Ta3WS6Se2 (space group Imm2), neutral Se-on-S antisite (next to 2 Ta and 1 W), 24-atom cell
functional: HSE06+D3(BJ)
density of states within about 0.4 eV of the Fermi energy: 0.358 states/eV per atom

NbWS3Se (space group Pm)
functional: r²SCAN+D3(BJ)+SOC
density of states within about 0.4 eV of the Fermi energy: 0.398 states/eV per atom

Rh3Ga5 (space group P-1)
functional: r²SCAN+SOC
density of states within about 0.4 eV of the Fermi energy: 0.265 states/eV per atom

Ti3Ag4 (space group I4/mmm), neutral Ag vacancy (next to 8 Ag and 6 Ti), 35-atom supercell
functional: DFT (PBEsol)
density of states within about 0.4 eV of the Fermi energy: 0.699 states/eV per atom
spin polarisation of the electronic states near the Fermi level: 6.96 %
total spin magnetic moment of the cell: 3.068 Bohr magnetons
maximum spin magnetic moment on a single atom: 0.550 Bohr magnetons